Calculated properties

Calculations on the reaction Mo(C6H6)* → Mo(cyclo[CCHCHCHCHCH])* + H* on Si-terminated Mo3Si(110) precovered with 17.7 Si per nm² (slab area 1.35 × 10⁻¹⁴ cm² per cell) with optB88-vdW//rev-vdW-DF2 (remark: this method puts whole depositions too far uphill; the surface itself rearranges; the layer rearranges into a lower form than its reference; the search may have missed a lower arrangement of the layer) yield a reaction energy relative to isolated adsorbed species, without coadsorbate interactions of 0.05 eV. Calculations on the reaction B(C2H5)2* → BC2H5* + H* + C2H4(g) (β-hydride elimination; the group's β H atom goes to a surface Ge atom that is three or more bonds from its site) at the two atoms of one dimer (Ge-B(C2H5)2 and Ge-H) on (001)-(2×1) surface of Ge, clean away from the reaction site (slab model with a 2.56 nm² lateral cell) with r2SCAN+rVV10 (remark: not checked against measurements) yield a reaction energy to the separated products of 2.42 eV. Calculations on the reaction Al(CH3CH(CH2)CH3)2(acac)* → Al(CH3CH(CH2)CH3)2* + acac* on Al/Cu-terminated θ-CuAl2(101) (acac: acetylacetonate) with optB88-vdW//rev-vdW-DF2 (remark: this method puts whole depositions too far uphill) yield a reaction energy relative to isolated adsorbed species, without coadsorbate interactions of 0.12 eV. Calculations on the formation of Mo(NH<sub>3</sub>)P(PF<sub>3</sub>)<sub>2</sub>* and PF<sub>3</sub>* from Mo(NH<sub>3</sub>)P(PF<sub>3</sub>)<sub>3</sub>* on the Mo/N-terminated (001) facet of β-phase Mo<sub>2</sub>N with r2SCAN+rVV10//rev-vdW-DF2 (remark: this method puts whole depositions too far uphill) yield a reaction energy relative to isolated adsorbed species, without coadsorbate interactions of -1.04 eV. Calculations on the splitting of surface-bound SiF into adsorbed fluorine and silicon atoms on Ir(100) with rev-vdW-DF2 (remark: not checked against measurements) yield a reaction energy relative to isolated adsorbed species, without coadsorbate interactions of 1.69 eV. Calculations on the ligand transfer F* + SiCl4 → Cl* + SiFCl3, which hands Cl to a top Ga atom (originally bonded to 3 N and 3 F) on GaN(0001) with 3 F per 4 outermost Ga atoms (periodic surface cell, 1.40 nm² in area) with r2SCAN+rVV10 (remark: not checked against measurements; other bonds change too; the polar slab has an unscreened field) yield an energy of reaction between the separated reactants and the separated products of -0.83 eV, a reaction energy from the separated reactants to the adsorbed products, before desorption of -1.81 eV and a desorption energy of the volatile product of 0.98 eV. With rev-vdW-DF2 on r2SCAN+rVV10 geometries, we obtain for the reaction C=C + HCl → C(Cl)-CH of one molecule with one C=C bond in hydrogenated amorphous carbon (a-C:H, 36 at.% H, C<sub>96</sub>H<sub>54</sub> cell) (at one 1.32 Å bond picked as typical, with the attacked C bonded to 3 C, and the double bond's other C to 1 H and 2 C at angles of 117° and 122° to the bond) (remark: the same calculation in r2SCAN+rVV10 missed its lab check on reaction energies; the glass is a bond-switching model) a reaction energy ΔE referenced to the isolated molecule and the bare glass, negative if favorable of 0.64 eV. With rev-vdW-DF2, we obtain for MoOBr<sub>4</sub>* → MoOBr<sub>3</sub>* + Br* on the Si-terminated Mo<sub>5</sub>Si<sub>3</sub>(110) surface (remark: this method puts whole depositions too far uphill) a reaction energy relative to isolated adsorbed species, without coadsorbate interactions of -1.24 eV. Calculations on cyclo[C(CHCH<sub>3</sub>)CHCHCHCH]* → cyclo[C(CHCH<sub>2</sub>)CHCHCHCH]* + H* on the Al-terminated (100) surface of NiAl with optB88-vdW//rev-vdW-DF2 (remark: not checked against measurements) yield a reaction energy relative to isolated adsorbed species, without coadsorbate interactions of -0.42 eV. Calculations on the reaction Ti(CH3CH(CH3)O)* → Ti(CH3C(CH3)O)* + H* on Si/Ti-terminated Ti5Si3(0001) with optB88-vdW//rev-vdW-DF2 (remark: this method puts whole depositions too far uphill; the program warned about an electronic state) yield a reaction energy relative to isolated adsorbed species, without coadsorbate interactions of -0.94 eV. Calculations on the reaction Zr-O + CH3OH → Zr-OCH3 + H-O of one molecule with one Zr-O bond in amorphous ZrO2 (at one 2.05 Å bond picked as typical, with the attacked Zr bonded to 6 O, and the leaving O to 3 Zr at angles of 99° and 125° to the bond) with PBE0-D3(BJ) on r2SCAN+rVV10 geometries (remark: the same calculation in r2SCAN+rVV10 missed its lab check on reaction energies; a learned potential made the glass; other bonds change too; the search is unsure in glasses with a metal; the molecule splits at another bond first) yield a reaction energy ΔE referenced to the isolated molecule and the bare glass, negative if favorable of 2.31 eV. Calculations on the reaction iPr-amd* → CH3CH(CH3)NC(CH2)NCH(CH3)CH3* + H* on Co/Si-terminated CoSi2(110) (iPr-amd: N,N'-diisopropylacetamidinate) with optB88-vdW//rev-vdW-DF2 (remark: not checked against measurements) yield a reaction energy relative to isolated adsorbed species, without coadsorbate interactions of 0.49 eV. With rev-vdW-DF2//r2SCAN+rVV10, we obtain for the etch step *RuOCl + *Cl → RuOCl2(g) (the Ru is an adatom, and takes Cl from the terrace) on Ru(10-10) with 1.1×10¹⁴ cm⁻² Cl adsorbed on the terrace (periodic surface cell, 0.92 nm² in area) (remark: not checked against measurements; its electronic state is in doubt; r2SCAN+rVV10's magnetism here may be an artefact; the open-shell product is less sure) a reaction energy to the separated products of 7.01 eV and a desorption energy of the volatile product of 6.65 eV. Calculations on the etch step (*Si)3Si(CH3) + HF(g) + H2O(g) → (*Si)2SiF(CH3) + *SiH + H2O(g) (HF breaking the Si-Si back bond, with H2O as the proton's relay) on Si(111) surface with each topmost Si atom capped by a single CH<sub>3</sub> (simulation box with 1.15 nm² in-plane area) with RPBE//r2SCAN+rVV10 (remark: not checked against measurements) yield an energy of reaction for the most favourable site examined, with reactants and products at infinite separation of 0.71 eV. Calculations on the cleavage of adsorbed SiH<sub>2</sub>Cl<sub>2</sub> to adsorbed SiHCl<sub>2</sub> plus adsorbed H on Ni-terminated δ-Ni<sub>2</sub>Si(100) (b < a < c) precovered to 22.9 Ni per nm² (slab area 1.05 × 10⁻¹⁴ cm² per cell) with r2SCAN+rVV10//rev-vdW-DF2 (remark: not checked against measurements; may include the slab's own magnetism; an adsorbed state may be short-lived; it may split as it lands) yield a reaction energy relative to isolated adsorbed species, without coadsorbate interactions of -2.17 eV. Calculations on the reaction Ni(CH2CHCH2)(Cp)* → Ni(CH2CHCH)(Cp)* + H* on Al-terminated Ni2Al3(10-11) with r2SCAN+rVV10//rev-vdW-DF2 (remark: this method puts whole depositions too far uphill) yield a reaction energy relative to isolated adsorbed species, without coadsorbate interactions of -2.32 eV. With r2SCAN+rVV10//rev-vdW-DF2, we obtain for CHCO* dissociation to CHC* + O* at the (100) surface of rhodium (remark: not checked against measurements) a reaction energy relative to isolated adsorbed species, without coadsorbate interactions of -0.32 eV. Calculations on the reaction CHCN* → CH* + CN* on Al/Ru-terminated RuAl(110) with RPBE//rev-vdW-DF2 (remark: not checked against measurements) yield a reaction energy relative to isolated adsorbed species, without coadsorbate interactions of -0.83 eV. With r2SCAN on r2SCAN+rVV10 geometries, we obtain for the reaction Si-O + HCl → Si-Cl + H-O of one molecule with one Si-O bond in amorphous SiO2 of low density (at one 1.62 Å bond picked as typical, with the attacked Si bonded to 4 O, and the leaving O to 2 Si at an angle of 129° to the bond) (remark: the same calculation in r2SCAN+rVV10 missed its lab check on reaction energies; the glass is a bond-switching model) a reaction energy ΔE referenced to the isolated molecule and the bare glass, negative if favorable of 1.22 eV. Calculations on the reaction Al(C2H5)(hfac)* → Al(C2H5)* + hfac* on Al/Cu-terminated η2-CuAl(001) (axes b < c < a) (hfac: hexafluoroacetylacetonate) with optB88-vdW//rev-vdW-DF2 (remark: this method puts whole depositions too far uphill) yield a reaction energy relative to isolated adsorbed species, without coadsorbate interactions of 1.13 eV. Calculations on the reaction OMe* → H2C=O* + H* (ligand's decomposition on a metal; following MeOH → OMe* + H) on Pt(111) clean surface (slab model with a 1.07 nm² lateral cell) with r2SCAN+rVV10 (remark: not checked against measurements; its electronic state is in doubt) yield a reaction energy of -0.08 eV and a reaction energy to the product, at the best site found of -0.41 eV. Calculations on the etch step H(g) → H (on the site's neighbour Si), with none of the surface's bonds parted (the first reaction of H• near the Ge-Si back bond of (*Ge)(*Si)GeH2; once the site has reacted with 1 H2) on Si<sub>0.5</sub>Ge<sub>0.5</sub>(100)-2×1 with one H saturating the dangling bond of each dimer atom (near the site: one Si that starts bonded to Si at 2.35, Si at 2.37, Si at 2.38 and Ge at 2.39 Å, 1.22 nm² cell) with HSE06-D3(BJ)//r2SCAN+rVV10 (remark: not checked against measurements; one random arrangement of the alloy) yield an energy of reaction (infinitely separated reactants to product) of -0.61 eV. Calculations on SiF<sub>3</sub>I* dissociation to SiF<sub>2</sub>I* and F* on Mo/Si-terminated t-MoSi<sub>2</sub>(110) with rev-vdW-DF2 (remark: not checked against measurements) yield a reaction energy relative to isolated adsorbed species, without coadsorbate interactions of -0.97 eV. Calculations on the etch step *GaF + HF(g) → *GaF-F + H (on 1 O), where F is shared with Ga (HF splitting its H-F bond; once the site has reacted with 1 HF) on clean β-Ga<sub>2</sub>O<sub>3</sub>(010) surface (simulation box with 1.37 nm² in-plane area) with r2SCAN+rVV10 (remark: not checked against measurements; a surface atom is also pulled from its site; the surface is metastable, as it has a lower form) yield an energy of reaction (infinitely separated reactants to product) of -1.18 eV.